Simulation summary

Calculations on LaMo(PO₄)₂ (P3̄m1, no. 164) with HSE06 yield a computed least direct gap of 3.82 eV.